Within DFT-LDA, LiAlTi2O6 (Pmm2) (remark: doubtful) is found to have a hole effective mass (harmonic mean over directions) of 3.565 m0.
A 2D sheet of ordered W0.5Mo0.5S1.25Se0.75 was studied in r2SCAN meta-GGA (remark: doubtful), where its hole effective mass (harmonic mean over directions) equals 2.852 m0.
Within SCAN, BaPbZr2O6 (Amm2) (under 12 GPa) (remark: doubtful) is found to have a hole effective mass (harmonic mean over directions) of 1.585 m0.
Within r2SCAN meta-GGA, NaLiS2 (P63/mmc) (+0.75% biaxial strain in the (0001) plane) is found to have a hole effective mass (harmonic mean over directions) of 0.839 m0, an energy difference ΔE with respect to the unstrained lattice of 0.579 meV atom⁻¹ and an avg. in-plane stress (+ = tension) of 0.597 GPa.
GaAl2PAs2 (Imm2) (same cell size and shape as InAl2PAs2) was studied in TPSS, where its hole effective mass (harmonic mean over directions) equals 0.199 m0.
InGa3Al2N6 (Cm) (under biaxial strain of +1% in the (001) plane, other dimensions fixed) was studied in DFT (PBE), where its hole effective mass (harmonic mean over directions) equals 0.561 m0, its energy difference ΔE with respect to the unstrained lattice equals 2.754 meV atom⁻¹ and its avg. in-plane stress (+ = tension) equals 3.765 GPa.
Within DFT (PBE), beta-TaNO (uniaxial [001] strain of -3.6%, laterally clamped) is found to have a hole effective mass (harmonic mean over directions) of 1.252 m0, an energy difference ΔE with respect to the unstrained lattice of 22.02 meV atom⁻¹ and a uniaxial normal stress (compression negative) of -17.62 GPa.
Within DFT (PBE), Y3BiO4Se2 (Amm2) is found to have a hole effective mass (harmonic mean over directions) of 0.622 m0.
SrSnTi2O6 (P4/mmm) was studied in PBE+U (remark: doubtful), where its hole effective mass (harmonic mean over directions) equals 0.793 m0.
Within mBJ, LiAsZr2O6 (P4/mmm) (remark: doubtful) is found to have a hole effective mass (harmonic mean over directions) of 2.141 m0.
Mg6S5Se (P3m1) (+1% biaxial strain in the (10-10) plane) was studied in DFT (PBEsol), where its hole effective mass (harmonic mean over directions) equals 0.680 m0, its energy difference ΔE with respect to the unstrained lattice equals 1.105 meV atom⁻¹ and its avg. in-plane stress (+ = tension) equals 0.773 GPa.
Within DFT (PBEsol), BaSrZrPbO6 (Pmmm) (same cell size and shape as BaSrZrTiO6) (remark: doubtful) is found to have a hole effective mass (harmonic mean over directions) of 0.709 m0.